Computed values

With PET-OMat-S (machine-learned potential), we obtain for potassium lanthanum sulfide (space group R3̄m, rhombohedral) (+3% uniaxial strain along [1-100]) an elastic strain energy of 5.228 meV/atom and a uniaxial stress (tension positive) of 1.926 GPa. With r²SCAN, we obtain for tristrontium aluminate (space group I4/mmm, tetragonal) (-0.8% biaxial strain in the (001) plane) an elastic strain energy of 1.866 meV/atom and an average of the two in-plane principal stresses (tension taken as positive) of -2.701 GPa. Calculations on Hf₂ZrS₆ (space group Cm, monoclinic) (+1% uniaxial strain along [100]) with SOGGA yield an elastic strain energy of 0.624 meV/atom and a uniaxial stress (tension positive) of 0.956 GPa. Calculations on gallium arsenide (space group P4₂/mnm, tetragonal) (+3.6% biaxial strain in the (001) plane, other dimensions held) with LDA yield an elastic strain energy of 26.80 meV/atom and an average of the two in-plane principal stresses (tension taken as positive) of 4.613 GPa. Calculations on MgLi₂SiTe₄ (space group I4̄2m, tetragonal) (+2% uniaxial strain along [100]) with GGA-PBEsol yield an elastic strain energy of 0.747 meV/atom and a uniaxial stress (tension positive) of 0.418 GPa. With r²SCAN, we obtain for wurtzite cadmium selenide (space group P6₃mc, hexagonal) (+1% biaxial strain in the (10-10) plane) an elastic strain energy of 1.027 meV/atom and an average of the two in-plane principal stresses (tension taken as positive) of 0.694 GPa. With SevenNet-l3i5 (machine-learned potential), we obtain for Ta₆C₅ (space group C2/m, monoclinic) (+2% biaxial strain in the (001) plane, other dimensions held) an elastic strain energy of 14.78 meV/atom and an average of the two in-plane principal stresses (tension taken as positive) of 9.347 GPa. Calculations on LaCu4In (space group F-43m) (-2% biaxial strain in the (001) plane) with r²SCAN+D3(BJ) yield an elastic strain energy of 5.934 meV/atom and an average of the two in-plane principal stresses (tension taken as positive) of -2.958 GPa.